Simulation summary

formula & symmetry & functional & remark & formation energy per atom [eV per atom] \\
\hline
NbW2Si6 & C2/m & DFT (LDA) & doubtful: it includes the strain energy of another functional's geometry & -0.5 \\